Computed values

Compound; Symmetry; Case; Theory; Remark; Conduction band minimum below the vacuum level [eV]
YInSnBr6; P312; (11-20) surface, thickness t = 3.7 Å; hybrid DFT (HSE06); -; 3.3
Lu2Zr2O7; C2/m; (110) surface, 5.4 Å film; r2SCAN+rVV10; -; 3.0
TiGeTe4; Cmc2_1; nanosheet, 1-layer-thick film; r2SCAN+rVV10+SOC; -; 4.1
zinc-blende BAs; -; (110) surface, thickness t = 22.0 Å; DFT-PBEsol; -; 4.9
TeAsCl; P3m1; nanosheet, 1-layer-thick film; HISS; doubtful; 3.3
In2ZrCl6; C2/m; (001) surface, 5.7 Å film; SOGGA; -; 4.1
Cs3Au2Br; P4/mmm; (110) surface, thickness t = 11.9 Å; DFT (LDA); -; 2.4
BeCu2Br4; I-42m; (100) surface, thickness t = 8.4 Å; sX-LDA; -; 3.3